Computed values

## ZrS2 (P-3m1), -1.5% biaxial strain in the (0001) plane
PET-OMat-S+D3(BJ) (machine-learned potential) results
total energy per atom referenced to zero strain: 4.572 meV atom⁻¹
average in-plane stress (tensile positive): -2.325 GPa

## SnCuPF (P4/mmm), under +1.5% shear between [001] and [100]
PET-MAD-S 1.6 (machine-learned potential) results
total energy per atom referenced to zero strain: 0.223 meV atom⁻¹
shear stress: 0.276 GPa

## BaPbZr2O6 (P4/mmm), uniaxial strain ε = +0.8% along [001]
PBEsol results
total energy per atom referenced to zero strain: 0.769 meV atom⁻¹
uniaxial stress σ (positive in tension): 2.197 GPa

## TaWMo2Se8 (Pmm2), +3% biaxial strain in the (010) plane
PBE+D3(BJ) results
total energy per atom referenced to zero strain: 22.86 meV atom⁻¹
average in-plane stress (tensile positive): 5.850 GPa

## Cd6ZnS7 (Cm), under +1.12% shear between [100] and [010]
Stillinger-Weber (force field) results
total energy per atom referenced to zero strain: 0.394 meV atom⁻¹
shear stress: 0.469 GPa

## Ti3Co3Ge2Si (P-6), +1% (0001) biaxial strain
SevenNet-0 (machine-learned potential) results
total energy per atom referenced to zero strain: 1.188 meV atom⁻¹
average in-plane stress (tensile positive): 1.344 GPa

## Ti3VO8 (Cm), +1% (001) biaxial strain
PET-OMat-S (machine-learned potential) results
total energy per atom referenced to zero strain: 2.192 meV atom⁻¹
average in-plane stress (tensile positive): 2.689 GPa

## α-quartz silica, +0.8% (0001) biaxial strain
Vashishta (force field) results
total energy per atom referenced to zero strain: 0.377 meV atom⁻¹
average in-plane stress (tensile positive): 0.590 GPa

## AlYO3 (P3m1), +2% biaxial strain in the (0001) plane
PET-OMat-S (machine-learned potential) results
total energy per atom referenced to zero strain: 8.286 meV atom⁻¹
average in-plane stress (tensile positive): 5.085 GPa

## Si3Ge2Sn (P3m1), -0.5% (0001) biaxial strain
PBEsol results
total energy per atom referenced to zero strain: 0.662 meV atom⁻¹
average in-plane stress (tensile positive): -0.854 GPa

## W3MoS2Se6 (P3m1), uniaxial strain ε = -1% along [1-100]
rev-vdW-DF2 results
total energy per atom referenced to zero strain: 1.207 meV atom⁻¹
uniaxial stress σ (positive in tension): -1.918 GPa

## MnSe (P63/mmc), +3.6% biaxial strain in the (11-20) plane, other dimensions held
MACE-MPA-0 (machine-learned potential) results
remark: not the ground state
total energy per atom referenced to zero strain: 20.70 meV atom⁻¹
average in-plane stress (tensile positive): 4.312 GPa

## zinc-blende cadmium sulphide (F-43m), -2% (001) biaxial strain
Stillinger-Weber (force field) results
total energy per atom referenced to zero strain: 7.721 meV atom⁻¹
average in-plane stress (tensile positive): -2.558 GPa

## hexagonal close-packed nickel, ε_biax = +3% in the (0001) plane, all other strains zero
PET-OMat-S (machine-learned potential) results
total energy per atom referenced to zero strain: 26.40 meV atom⁻¹
average in-plane stress (tensile positive): 11.97 GPa

## SnBiSbTe4, two-dimensional structure, +1% in-plane biaxial strain
MACE-MPA-0 (machine-learned potential) results
total energy per atom referenced to zero strain: 1.148 meV atom⁻¹
mean in-plane 2D stress (positive = tensile): 0.747 N/m

## WS2 (tungsten disulfide), two-dimensional structure, +2% in-plane biaxial strain
PBE results
total energy per atom referenced to zero strain: 12.44 meV atom⁻¹
mean in-plane 2D stress (positive = tensile): 3.201 N/m